Simulation summary

Formula, Case, Method, Nitrogen-14 hyperfine interaction tensor eigenvalue closest to zero [MHz], ¹⁴N A-tensor eigenvalue of intermediate magnitude [MHz], Largest-magnitude principal value of the ¹⁴N hyperfine tensor [MHz], Part of the ¹⁴N hyperfine constant a_iso due to core-electron spin polarization [MHz]
w-AlN, "B_Al-Y_Al complex, charge +1, spin 1/2, about Cs symmetry, nucleus: N with 4 Al at 1.86 to 1.89 Å, 2.92 Å from the atom with the most spin, mean of 2 alike", HSE06, 0.89, 0.90, 8.69, -2.44
zinc-blende BN, "C_B-C_N complex, charge +1, spin 1/2, about Cs symmetry, nucleus: N with 1 C at 1.52 Å and 3 B at 1.58 to 1.60 Å, 2.43 Å from the atom with the most spin", HSE06, 0.49, 0.60, 6.48, -1.92